Computed values

LDA run on rock salt AlN with Sr on 4.17% of the cation sites and Zr on 4.17% of the cation sites, stress-free, one quasi-random Al44Sr2Zr2N48 cell (remark: not checked against measurements) finished: lattice constant a = 4.105 angstrom
rev-vdW-DF2 run on the reaction H2* → 2 H* on Co/Si-terminated CoSi(100) precovered with 17.9 H per nm², 1.17 nm² cell (remark: getting through the layer probably has a higher barrier) finished: length of the breaking H-H bond at the TS = 1.30 angstrom, transition-state imaginary-mode wavenumber with immobile slab atoms, sign dropped = 687 cm-1, Bader charge on the adsorbate in the transition state (net) = -0.23 e, zero-point energy correction to the forward activation energy = 0.01 eV
ωB97X-D3(BJ) run on gas-phase protolysis Ti(CH3)2Cp2 + HI → Ti(CH3)Cp2I + CH4 finished: Ti–C interatomic distance for the bond that reacts in the first reactant = 2.14 angstrom, Mayer bond order of the reacting Ti-C bond in the first reactant = 1.11, atomic charge of Ti in the first reactant from Hirshfeld population analysis = 0.34 e, second reactant's reacting H–I bond length = 1.61 angstrom, Mayer bond order (MBO) of the reactive H–I bond in the second reactant = 0.99
PW6B95-D3(BJ)//ωB97X-D3(BJ) run on complex between the products Si(NH2)4 and CH3OH of the gas-phase Si(NH2)3(OCH3) + NH3 protolysis, singlet (remark: not checked against measurements) finished: relative enthalpy at 298 K (vs. separated reactants) = 22.3 kJ mol⁻¹
r2SCAN+rVV10 run on bare Cu(111), O atom (bonded to C and Si) of intact adsorbed SiMe(OMe)3, coverage 1.14 per nm² finished: O-C bond distance = 1.43 angstrom, O-Si bond distance = 1.63 angstrom, vertical position with respect to the top non-H surface atom prior to adsorption = 4.5 angstrom
harmonic transition-state theory on optB88-vdW//rev-vdW-DF2 run on reaction Cu(hfac)(cod)* → Cu(cyclo[CCH2CH2CHCHCH2CH2CH])(hfac)* + H* on Al-terminated θ-CuAl2(001) precovered with 13.7 H per nm², 1.83 nm² cell, cod: 1,5-cyclooctadiene, hfac: hexafluoroacetylacetonate (remark: the same calculation in rev-vdW-DF2 missed its lab check on clean surfaces' barriers; the barrier may be too high, as the path starts above the reactants' lowest state; the surface itself rearranges; the layer rearranges into a higher form than its reference, and a lower one may exist; may include a further rebuilding of the surface; a lower path, on which other bonds change too, may exist; any barrier to entering the layer is left out; may be too fast, as any rise to the separated fragments isn't counted) finished: log10(sr) at 300 °C, with sr the reactive sticking coefficient without blocking by the layer = -0.2
PBEsol ΔSCF on r2SCAN+rVV10 geometries run on clean (110) surface of tungsten, C atom (bonded to 2 H, O and C; one of 4 alike) of intact adsorbed Si(OEt)4, coverage 0.88 per nm² (remark: its lab check passed, but had no case like this; partly dissociated, with a bond stretched by over 18%; at best metastable, as a reacted form is lower) finished: EB(C 1s) (EF = 0, calibrated to one experimental line) = 286.48 eV
r2SCAN run on near-interface O vacancy in Al2O3/GaN(0001), 1.1 Å into the amorphous Al2O3 from interface 1, the Ga face, (0001), of GaN against Al2O3 (remark: one site in one model; a metastable level in HSE06; includes a wider rearrangement of the stack; a lower structure may be missing; the same calculation in HSE06 missed its lab check) finished: defect transition level (+2/+1) above EV of GaN = 1.85 eV
r2SCAN with HSE06 band edges run on CuAu-I AlAs2Ga, N interstitial, an ordered alloy, in the growth that favours it most, with chemical potentials relative to the elements of -2.01 eV for N (remark: a lower state may be missing; the defect may not keep this charge in a larger cell; not checked against measurements) finished: formation energy (charge +2, Fermi level at VBM) = 4.24 eV
optB88-vdW//rev-vdW-DF2 run on reaction Ir(cod)(Cp)* → Ir(Cp)* + cod* on Ir(211) precovered with 1.6 (Cp) per nm², 1.82 nm² cell, cod: 1,5-cyclooctadiene (remark: the same calculation in rev-vdW-DF2 missed its lab check on clean surfaces' barriers; an adsorbate's ring lies on the surface, and has nearly left its metal; the barrier may be far too high, as the path may not begin at the reactant's lowest pose; the path may rise further; only an estimate, as no saddle converged) finished: energy barrier for the surface reaction from the adsorbed initial state = 2.78 eV
r2SCAN+rVV10 run on hydroxylated (0001) surface of α-quartz SiO2 with 9.7 geminal Si-OH groups per nm², etch step (*O)SiF3 + PF3(g) → *OPF2 + SiF4(g) (PF3 breaking the last Si-O back bond; once the site has reacted with 1 HF), 1.44 nm² cell finished: change in outward dipole moment per cell after the reaction step and removal of any gaseous product, relative to the surface before the step = 0.34 e Å
HSE06 ΔSCF on r2SCAN geometries run on baddeleyite (O2Zr), defect pair of Zr-site Y and Zr-site Ti, charge -1, atom: Ti with 7 O at 1.82 to 2.54 Å, part of the defect (remark: such values missed their lab check, which had only other elements) finished: Ti 2p XPS chemical shift vs. Ti on the Zr site (q = 0) = -0.25 eV
rev-vdW-DF2 run on (110) face of bare tantalum, ordered monolayer of the carboxylic acid C12H25NO2 (R-COOH → RCOO* + ½ H2, R = 11-aminoundecyl), 3.72 molecules per nm², 2 per cell (remark: a carboxylate has bent over, and binds through its carbon too) finished: tail gauche bond count = 0 per cell, average number of molecule–surface bonds = 7.5 per molecule, average distance from the adsorbate's O to the surface Ta atoms it is bonded to = 2.18 angstrom, average distance from the adsorbate's C to the surface Ta atoms it is bonded to = 2.54 angstrom
r2SCAN run on In-Ga-Zn oxide (amorphous, 1:1:2 metal atomic ratio), Ga atom (neighbours O at 1.86, 1.90, 1.94, 2.05 and 2.07 Å; nearest metal Ga at 2.77 Å; 2.53 Å from the defect) at interstitial H (charge +1; as a hydroxyl; nearest metals Ga at 2.5 Å, In at 2.6 Å, In at 2.7 Å, Ga at 2.9 Å and Zn at 3.0 Å) (remark: not checked against measurements; a learned potential made the glass; without the cell's charged background, about 0.2 eV higher per unit of positive charge; with the core hole its sign may differ) finished: initial-state Ga 1s core-level shift (CLS) from the mean Ga binding energy in the defect-free film = 0.32 eV, change in the atom's initial-state Ga 1s binding energy on introducing the defect = 0.28 eV
r2SCAN+rVV10//rev-vdW-DF2 run on dissociation of adsorbed Si3H8 into adsorbed SiH3SiH2 and SiH3 on Si-terminated TaSi2(10-12) with 15.7 preadsorbed F atoms per nm², 1.53 nm² cell (remark: the same calculation in rev-vdW-DF2 missed its lab check on clean surfaces' barriers; the surface itself rearranges; the layer rearranges into a lower form than its reference; an adsorbed state may be short-lived; the layer has a lower arrangement that the search missed; counts from the reactant's rearranged layer; the search may have missed a lower arrangement of the layer; may include a further rebuilding of the surface; no saddle, and the path may rise further) finished: proposed-path peak energy vs. separately adsorbed products = 3.60 eV
rev-vdW-DF2//r2SCAN+rVV10 run on AlN(0001), with three F for every four top Al atoms, after replacing 4.0 N per nm² by 3 F each, 1.00 nm² cell (remark: a rebuilt layer, which a real surface needn't reach; the polar slab has an unscreened field) finished: surface-modification-induced change in vacuum level relative to the electrostatic potential at the slab center = 0.35 eV
rev-vdW-DF2 on r2SCAN+rVV10 geometries run on single Sr atom on freestanding 1H-MoSe2 monolayer with an Se divacancy formed by removing the top and bottom Se atoms of one column (remark: the same calculation in r2SCAN+rVV10 missed its lab check) finished: E_sheet + E_free atom − E_sheet+atom at the most stable site = 3.14 eV, saddle-point energy for passing through, measured from the free-atom limit = 1.35 eV, ΔE_min (ref. adatom on pristine sheet) = -2.14 eV, saddle-point energy for permeation through the sheet, relative to an adatom on the pristine sheet = 2.35 eV
PBE0-D3(BJ)//ωB97X-D3(BJ) run on gas-phase dissociative ionization e⁻ + Y(NEtMe)2(OH) → Y(NEtMe)2⁺ (rearranged) + OH + 2 e⁻ (remark: not checked against measurements) finished: reaction threshold energy from thermochemistry at 0 K = 10.05 eV
r2SCAN+rVV10 run on layered hexagonal GaN co-doped with 25 cat% Mg and 25 cat% Ge, held flat, stress-free, one quasi-random Ga24Mg12Ge12N48 cell (remark: not checked against measurements) finished: lattice constant a = 3.363 angstrom, c lattice parameter = 4.523 angstrom
LC-ωPBE-D3(BJ)/SMD//B3LYP-D4 run on aqueous cleavage of the Si-Si bond of SiH2-SiH2 in the ring SiH2(SiH2)4 (a cluster model of amorphous silicon) by HF, 3 further explicit waters, etchant at 1 mol/L, direct path with no adduct (remark: this method missed its lab check; the change with temperature is unreliable) finished: lg(k/s⁻¹) per bond from Eyring theory at 80 °C and c(etchant) = 1 mol/L = -6.0
PBEsol on r2SCAN+rVV10 geometries run on 4-cation-layer rutile (P42/mnm) GeO2(110) slab in vacuum, 2×1 cell, with 2 NH3 taken up on each face per 36 Å² cell (remark: not checked against measurements; sensitive to the arrangement of H) finished: magnitude of the vacuum potential step across the slab = 0.00 eV
transition-state theory on r2SCAN+rVV10 run on zinc-blende ZnS(110) covered with one H2S per outermost Zn, of which one third are split into SH and H, reaction S-H* + Si2Cl6 → S-Si(SiCl3)Cl2* + HCl (first ligand exchange; SiCl3 = trichlorosilyl), 1.22 nm² cell (remark: this method missed its lab check on barriers; the reference surface relaxed to a lower form) finished: log10(rate/s⁻¹) per free site from the gas at 1 Torr, 100 °C = -4.5, log10(rate/s⁻¹) per free site from the gas at 1 Torr, 200 °C = -3.7, log10(rate/s⁻¹) per free site from the gas at 1 Torr, 300 °C = -3.1, log10(rate/s⁻¹) per free site from the gas at 1 Torr, 400 °C = -2.7, base-10 logarithm of the rate constant (s⁻¹) at 100 °C, with the adsorbed state as the initial state = 2.2, base-10 logarithm of the rate constant (s⁻¹) at 200 °C, with the adsorbed state as the initial state = 4.2
DD-PBE0 on HSE06 geometries run on HfZrO4 [Pc], La on Hf's site, polar orthorhombic phase, Hf and Zr in alternate (001) planes, charge +1, spin 1, about C1 symmetry, nucleus: Zr with 7 O at 2.03 to 2.28 Å, 8.3 Å from the atom with the most spin (remark: a lower, rearranged state exists; the defect's images may have set the spin's place) finished: quadrupolar coupling constant of ⁹¹Zr = 23.9 MHz, atomic spin population (Voronoi partitioning) = 0.008 electrons
optB88-vdW//rev-vdW-DF2 run on loss of one H atom from adsorbed CH2CHCHCH to the surface, forming CHCHCHCH* and H*, on Al-terminated Ni2Al3(10-11) (remark: the same calculation in rev-vdW-DF2 missed its lab check) finished: energy barrier for the surface reaction from the adsorbed initial state = 1.33 eV
r2SCAN+rVV10 run on a shorted capacitor of monoclinic (P21/c) Hf0.5Zr0.5O2 (001) between Ni(001) electrodes, 8 cation planes thick, ordered alloy, clamped to the polar phase's lattice, twofold axis a along the polar phase's long axis, fcc Ni strained to fit the film, abrupt single-domain model (remark: not checked against measurements) finished: out-of-plane polarization change ΔPz from cubic fluorite to the film-center structure at zero field = 0.0 μC/cm2, electric flux density D at mid-thickness of the film = 0.0 μC/cm2, mid-film ε⊥ (vs. bulk clamped to the film's in-plane lattice) = 0.3 %
r2SCAN with a full core hole run on a-Ga-Zn-O (cation ratio Ga:Zn = 5:1), O atom (neighbours Ga at 1.85 Å (which has 5 O), Ga at 1.86 Å (5 O), Zn at 1.99 Å (4 O)), defect-free, quenched sample 1, 1 eV broadening, energy scale calibrated to ZnO's measured peak (remark: not checked against measurements; a learned potential made the glass) finished: cross section at the 1st of 3 maxima in the O K-edge NEXAFS spectrum = 0.90 Mb, σ_abs at O K-edge peak 2 of 3 = 0.93 Mb, maximum cross-section of the 3rd of 3 peaks in the O K-edge absorption spectrum = 0.47 Mb
rev-vdW-DF2 run on (0001)-oriented β-Si3N4 with 6.0 NH2 and 6.0 NH surface species per nm², band of the Si-N stretch of NH2 bonded to Si (3 modes per cell) at the reacting site before the step N-H* + Ru(EtCp)(dmpd) → N-Ru(EtCp)* + Hdmpd (dmpd = 2,4-dimethylpentadienyl), 1.5 nm² cell (remark: not checked against measurements) finished: IR band intensity per simulation cell (electric field along the surface normal) = 61 km/mol
r2SCAN+rVV10 run on wz-AlN:Zn,Hf with 16.7% Zn and 16.7% Hf as percentages of all cation sites, (0001) film at +2% biaxial strain, one quasi-random Al32Zn8Hf8N48 cell finished: average Bader charge of N = -2.23 e
r2SCAN ΔSCF run on amorphous Ga-Zn oxide (Ga:Zn = 1:5), O atom (of a hydroxyl; neighbours Zn at 1.92 Å (which has 4 O), Zn at 1.95 Å (4 O); H at 0.991 Å; 0.99 Å from the defect) at interstitial H (charge +1; as a hydroxyl; nearest metals Zn at 2.5 Å, Zn at 2.5 Å, Zn at 2.6 Å, Zn at 2.8 Å and Zn at 2.9 Å) (remark: a learned potential made the glass; includes a lasting rearrangement of the glass; without the cell's charged background, about 0.2 eV higher per unit of positive charge) finished: O 1s chemical shift in binding energy, referenced to the average of all O sites in the defect-free film = 1.06 eV
harmonic transition-state theory on r2SCAN+rVV10//rev-vdW-DF2 run on the reaction Ru(dmbd)(CO)3* → Ru(CO)3* + dmbd* on Al-terminated RuAl(100) precovered with 6.2 CH3 per nm², 1.61 nm² cell, dmbd: 2,3-dimethylbutadiene (remark: the same calculation in rev-vdW-DF2 missed its lab check on clean surfaces' barriers; a lower path may have been missed; DFT didn't follow the whole path; may be too fast, as any rise to the separated fragments isn't counted) finished: log10 of the forward rate constant in s⁻¹ at 200 °C = -2.8, log10 of the forward rate constant in s⁻¹ at 300 °C = -0.1, log10 of the forward rate constant in s⁻¹ at 400 °C = 1.8, log10(sr) at 300 °C, with sr the reactive sticking coefficient without blocking by the layer = -11.4
PBEsol ΔSCF on r2SCAN+rVV10 geometries run on amorphous Si2N2O with surface densities of 1.7 NH2, 3.4 OH and 3.4 NH per nm², F atom (in C2HF3O2; bonded to C; one of 3 alike) of reacted CF3COOH (inserted into a surface Si-N bond), coverage 0.85 per nm² (remark: not checked against measurements; one small patch, and a learned potential made the glass; the surface is metastable, as it has a lower form; other products may be lower) finished: F 1s binding energy minus that of F bonded to C in gaseous CF3COOH = -1.45 eV
PBEsol run on cubic Fe [Im-3m], in shear on (110) along [001], other stresses relaxed finished: strain normal to the shear plane at 1.4% shear strain = 0.0 %, strain normal to the shear plane at 3.5% shear strain = 0.3 %, strain normal to the shear plane at 7% shear strain = 1.0 %, strain normal to the shear plane at 10.5% shear strain = 2.2 %, strain normal to the shear plane at 14% shear strain = 3.7 %, strain normal to the shear plane at 17.5% shear strain = 5.1 %